DFT results

optB86b-vdW gives the (1 0 0) surface of Cu2In2Sb (C2/m, #12) (8.6 Å thick layer) a theoretical electronic band gap of 0.0 eV.
HISS predicts that a Sn_Si center in Ge9Si (I-4, #82) (substitution level 1/4) has a theoretical widest band gap in the vicinity of the Fermi level of 1.141 eV and a theoretical energy gap between occupied and unoccupied states of 1.141 eV.
PBEsol+SOC predicts that Pu2Rh2In (P4/mbm, #127) has a net magnetic moment μ of 1.7 Bohr magnetons per atom.
HSE06 predicts that the (0 1 0) surface of LaZn5Ga2 (Immm, #71) (14.1 Å thick layer) has a theoretical electronic band gap of 0.0 eV.
HLE16 gives the (10-10) surface of Cd3S2Se (P6_3mc, #186) (3.6 Å thick layer) an ionization potential (IP) of 7.0 eV.
rVV10 gives a sheet of SbSe2 (R-3m) (1 layer) an energy of cleavage of 0.4 J m⁻².
HSE06 gives the (1 1 0) surface of RbPS3 (Immm, #71) (5.4 Å thick layer) an EA of 2.7 eV.
r2SCAN+rVV10 gives AlGaTe5 (Cmc2_1, #36) an average volume per atom of 33 A^3/atom.